Q: What does r²SCAN with HSE06 band edges give for the point defect Ni_Ti in tetragonal barium titanate (P4mm) (remark: further charges may be stable; By its imaginary polar vibration the perfect crystal would distort at 0 K, and these numbers are for the undistorted form)?
A: The emission FWHM at 300 K for electron capture in charge state 0 is 0.70 eV.

Q: What does r²SCAN with HSE06 band edges give for the point defect Sn_In in YInF6 (Fm-3m)?
A: The PL FWHM (300 K, hole capture, initial charge -1) is 0.91 eV.

Task: estimate the r²SCAN with HSE06 band edges result for the point defect Ti_Pb in PbTiO3 (lead titanate) (C2/c).
Answer: PL FWHM (300 K, hole capture, initial charge +1) 0.65 eV

Task: estimate the HSE06 result for interstitial Fe in WO3 (P21/c) (remark: further charges may be stable).
Answer: PL FWHM (300 K, hole capture, initial charge +2) 0.71 eV

Q: What does HSE06 give for the point defect C_Si in low quartz (silica)?
A: The emission FWHM at 300 K for electron capture in charge state +1 is 1.12 eV.

Task: estimate the r²SCAN with HSE06 band edges result for the point defect V_Si in Zn2Si2SbAs3 (C2) (remark: further charges may be stable).
Answer: PL FWHM (300 K, hole capture, initial charge -2) 0.22 eV

Task: estimate the r²SCAN+rVV10 with HSE06 band edges result for the point defect N_Se in Mg2TeSe (I-42d) (remark: further charges may be stable).
Answer: emission FWHM at 300 K for electron capture in charge state 0 0.44 eV

Task: estimate the r²SCAN with HSE06 band edges result for F on O's site in Y2Mo4O15 (P21/c) (site 4e at 0.28 0.65 0.08).
Answer: PL FWHM (300 K, hole capture, initial charge 0) 0.75 eV